formula	space group	theory	result
Ag2SnTeSe2	Cmc21	HSE06	theoretical band gap 0.8 eV
Zr$_2$TiPd	P4/mmm	r²SCAN	stiffness matrix element C$_{11}$ 149 GPa; stiffness matrix element C$_{12}$ 89.6 GPa; stiffness matrix element C$_{13}$ 105 GPa; stiffness matrix element C$_{33}$ 156 GPa; stiffness matrix element C$_{44}$ 46.1 GPa; stiffness matrix element C$_{66}$ 51.9 GPa
Sc3Ru2	I4/mmm	r²SCAN	heat of formation -0.6 eV per atom
YAgAs2	P4/nmm	r²SCAN	interband ε$_2$ at 0.5 eV 28; interband ε$_2$ at 0.75 eV 15; interband ε$_2$ at 1 eV 12; interband ε$_2$ at 1.25 eV 11; interband ε$_2$ at 1.5 eV 8.8; interband ε$_2$ at 2 eV 13
KMo2SbO8	P-1	r²SCAN	energy above the convex hull 0.0 meV/atom; cohesive energy per atom 5.15 eV per atom; mass per unit volume 4.29 g cm⁻³; energy of formation including the spin-orbit interaction -2.030 eV per atom
Ba3YMnS6	R-3c	r²SCAN+rVV10	V$_{zz}$ at the Mn nucleus -0.53 ×10²¹ V/m²; EFG asymmetry parameter η at the Mn site 0.00; Mn NQCC (absolute value) 4.23 MHz; frequency of the uppermost Mn NQR line 1.27 MHz; V$_{zz}$ at the S nucleus 5.66 ×10²¹ V/m²; EFG asymmetry parameter η at the S site 0.14
Ti4Al	Imma	r²SCAN	atomic volume 17 A^3/atom
TlAgCrCl₆	C2, No. 5	r²SCAN+U+rVV10	magnitude of m$_s$(Ag) with SOC 0.35 μB; magnitude of m$_s$(Cr) with SOC 2.71 μB